First-principles data

## Pd3NiSi4 (Pm), Ga substituting for Si (site 2 of 4), 1 in 16
DFT-r2SCAN results
lattice constant a: 5.517 Å
lattice constant b: 3.389 Å
lattice constant c: 6.044 Å
mean distance from the doped site to its 8 nearest neighbours: 2.602 Å
change in volume per atom: 0.356 %

## LuIr3B2 (P6/mmm), Sc substituting for Lu, 1 in 6
r2SCAN+SOC results
density of states within about 0.4 eV of the Fermi level: 0.316 states/eV per atom